1. LaCuAlSi2 (I-4m2, #119): LDA+SOC D(E) averaged from about 0.2 eV below to about 0.2 eV above E_F 0.427 states/eV per atom
2. CsAlS2 (C2/c, #15): rSCAN computed lowest direct bandgap 4.043 eV
3. WV2C3 (Cm, #8): optB88-vdW (remark: doubtful: it includes the strain energy of another functional's geometry) heat of formation -0.2 eV/atom
4. Al2Ga2SnSb2Te (C2, #5): PET-OMAD-S (machine-learned potential) heat of formation -0.1 eV/atom